DFT results

Ag3Mn(IO3)6 (P-1, No. 2) | r2SCAN + SOC | orbital magnetic moment of manganese with spins along [−0.30 1 0.02] -0.023 μB | orbital magnetic moment of manganese with spins along [−0.50 −0.41 1] -0.006 μB